Computed values

Calculations on thermal atomic layer deposition of Rh on Rh(211) using [RhCl(CO)$_{2}$]2 and NH$_{3}$ (doses: 10 Pa for 2 s then 100 Pa for 10 s, with 5 s purges) with a mean-field microkinetic model on rev-vdW-DF2 (worse than guessing on published processes) (remark: this model missed its lab check; every site acts as a step edge in the model; the model has no sink for the precursor's carbon, so any that stays limits growth; no sign that the precursor is stable; rests on which adsorbates are assumed to crowd each other) yield an upper edge of the ALD window within the scanned range of 50 to 400 °C of 175 °C.
Calculations on thermal ALD of Ru on Ru(0001) from Ru(MeCp)2, then O2, then NH3 (doses: 10 Pa for 2 s then 100 Pa for 10 s then 100 Pa for 10 s, with 5 s purges) with a mean-field microkinetic model on r²SCAN+rVV10//rev-vdW-DF2 (worse than guessing on published processes) (remark: this model missed its lab check; the model has no sink for the precursor's carbon, so any that stays limits growth; no sign that the precursor is stable) yield an upper edge of the ALD window within the scanned range of 50 to 400 °C of 400 °C.